AcP [#225] | DFT (r2SCAN) | crystallographic density D_x 6.81 g cm⁻³ | atomization energy per atom 5.21 eV/atom
MgV3O7 [#62] | r2SCAN+U | crystallographic density D_x 3.65 g cm⁻³ | formation energy ΔE_cp relative to the most competing phases 30 meV/atom
Sr2ScGaO5 [Ima2] | DFT (r2SCAN) | crystallographic density D_x 4.82 g cm⁻³ | formation energy ΔE_cp relative to the most competing phases -29 meV/atom | atomization energy per atom 5.82 eV/atom
calcium ferrite-type CaAl2O4 [#62] | DFT (r2SCAN) | crystallographic density D_x 4.00 g cm⁻³ | formation energy ΔE_cp relative to the most competing phases 32 meV/atom | atomization energy per atom 6.24 eV/atom; vs measured: CaAl2O4 (phase not stated): density 2.981 g/cm³ (298 K, monoclinic)
Nb3Mo3Al2 [R32] | DFT (r2SCAN) | crystallographic density D_x 7.94 g cm⁻³ | formation energy ΔE_cp relative to the most competing phases 30 meV/atom | atomization energy per atom 5.68 eV/atom | N(E_F) 0.94 per eV per atom
HfSi2O6 [#15] | DFT (r2SCAN) | crystallographic density D_x 4.66 g cm⁻³ | formation energy ΔE_cp relative to the most competing phases 78 meV/atom | atomization energy per atom 6.87 eV/atom
Li2ZnGeO4 [#7] | DFT (r2SCAN) | crystallographic density D_x 4.16 g cm⁻³ | formation energy ΔE_cp relative to the most competing phases -35 meV/atom | atomization energy per atom 4.53 eV/atom
CoScTe [#216] | DFT (PBEsol) | crystallographic density D_x 7.22 g cm⁻³ | formation energy ΔE_cp relative to the most competing phases -16 meV/atom
La3MgO [#221] | r2SCAN+rVV10 | crystallographic density D_x 5.72 g cm⁻³ | formation energy ΔE_cp relative to the most competing phases -32 meV/atom | atomization energy per atom 4.80 eV/atom | N(E_F) 0.70 per eV per atom
Ti2TcNi [#225] | DFT (r2SCAN) | crystallographic density D_x 7.44 g cm⁻³ | formation energy ΔE_cp relative to the most competing phases 17 meV/atom | atomization energy per atom 5.57 eV/atom | N(E_F) 0.76 per eV per atom
CaPr2Sn2 [P4/mbm] | DFT (r2SCAN) | crystallographic density D_x 5.88 g cm⁻³ | formation energy ΔE_cp relative to the most competing phases 9 meV/atom | N(E_F) 0.41 per eV per atom
AgMg2InS4 [#8] | DFT (r2SCAN) | crystallographic density D_x 3.52 g cm⁻³ | formation energy ΔE_cp relative to the most competing phases 37 meV/atom | atomization energy per atom 3.65 eV/atom